DFT results

formula & system & method & remark & vertical photoionization energy for hole emission from charge state +4 [eV] \\
\hline
baddeleyite-type hafnium dioxide & Rh interstitial, spin magnetic moments of 1 and 0 μB in charge states +4 and +3, respectively & HSE06 & an unsure charge correction; the host also self-traps holes; such energies were too low in their lab check & 1.02 \\